interstitial hydrogen close to the interface between HfO2 and GaAs(110), 1.7 Å into the amorphous HfO2 from interface 2, the lower (110) face of GaAs against HfO2, bonded to 1 O at charge +1, bonded to 1 Ga + 1 Hf at charge -1 by HSE06 (remark: one site in one model; one charge is only metastable; the H stays a proton, with its electrons on the stack's own atoms; this method missed its lab check) => ε(+1/0) − E_VBM, GaAs 1.56 eV, EC − Et (+1/0, GaAs) -0.31 eV, E(+1/0) − EV, with EV of amorphous HfO2 4.68 eV, separation between the amorphous HfO2 conduction-band edge and the +1/0 trap level, EC − Et 0.87 eV